{"compound": "intermediate in the gas-phase exchange of ligands between RhCl(CO)₂ and GeH₄ to give RhH(CO)₂ and GeH₃Cl", "system": "singlet, whose only reacting bonds are the old Rh-Cl and the new Rh-H", "method": "ωB97X-D3(BJ)", "r(Rh–Cl) of the scissile bond [Å]": 2.33, "Rh–Cl Mayer BO (bond cleaved in the reaction)": 0.89, "r(Ge–H) of the scissile bond [Å]": 2.12, "Ge–H Mayer BO (bond cleaved in the reaction)": 0.16, "Rh-H internuclear distance for the bond formed in going from reactants to products [Å]": 1.56, "Rh-H Mayer bond order (bond formed by the reaction)": 0.78}
{"compound": "gas-phase protolysis transition state [RhCl₃···HN(CH₃)₂]‡ leading to Rh(N(CH₃)₂)Cl₂ + HCl", "system": "triplet path", "method": "ωB97X-D3(BJ)", "interatomic distance R(Rh-Cl) of the cleaving bond [Å]": 2.68, "Mayer bond order of the scissile rhodium–chlorine bond": 0.42, "interatomic distance R(H-N) of the cleaving bond [Å]": 1.69, "Mayer bond order of the scissile hydrogen–nitrogen bond": 0.11, "d(Rh–N) of the forming bond [Å]": 1.93, "MBO of the forming Rh–N bond": 0.93}
{"compound": "protonolysis reaction RhClF₅(g) + HCl(g) → RhCl₂F₄(g) + HF(g)", "method": "ωB97X-D3(BJ)", "remark": "a species has a lower, rearranged form", "r(Rh–Cl) for the bond formed in the first product [Å]": 2.32, "first-product Mayer bond order for the newly created Rh–Cl bond": 0.71, "Hirshfeld partial charge on the Rh atom of the first product [e]": 0.81}
{"compound": "gas-phase protolysis transition state [RhCl₃···(CH₃)₃CNH₂]‡ leading to Rh((CH₃)₃CNH)Cl₂ + HCl", "system": "triplet path", "method": "ωB97X-D3(BJ)", "interatomic distance R(Rh-Cl) of the cleaving bond [Å]": 2.55, "Mayer bond order of the scissile rhodium–chlorine bond": 0.45, "interatomic distance R(H-N) of the cleaving bond [Å]": 1.79, "Mayer bond order of the scissile hydrogen–nitrogen bond": 0.08, "d(Rh–N) of the forming bond [Å]": 1.93, "MBO of the forming Rh–N bond": 0.90}